We ran PET-MAD-S 1.6 (machine-learned potential) on the (100) facet of platinum dialuminide (PtAl2) (space group I4/mcm) (d_slab = 15.2 Å) and found that its surface energy per unit area is 1.63 J m-2.